r²SCAN molecular dynamics run on clean (111) surface of copper, one impact of a neutral 75 eV Ar atom, impact along the surface normal, target point offset 0.1 Å from the highest Cu, lateral distances 0.10 Å to top Cu and 1.36 Å to subsurface Cu (2.1 Å deep), substrate temperature 0 K (remark: the pseudopotentials make the closest collision's repulsion too high; one trajectory, not a mean) finished: kinetic energy of the atoms that stay (at the run's end, after 531 fs) = 7.92 eV, gain in potential energy (at the run's end, after 531 fs) = 11.56 eV, energy carried off by the damping that stands for the surrounding solid (at the run's end, after 531 fs) = 48.42 eV
r²SCAN molecular dynamics run on mixed H/Br-terminated Si(111) obtained by exchanging 5.2 H per nm² for Br on the fully H-capped top Si atoms, one impact of a neutral 25 eV Ar atom, incident along the surface normal, aim point 0.1 Å from the topmost Si, trajectory 0.11 Å from H (1.5 Å above the top) and 0.10 Å from a top Si, T = 0 K (remark: one trajectory, not a mean) finished: kinetic energy of the atoms that stay (at the run's end, after 367 fs) = 6.06 eV, gain in potential energy (at the run's end, after 367 fs) = 9.00 eV, energy carried off by the damping that stands for the surrounding solid (at the run's end, after 367 fs) = 7.58 eV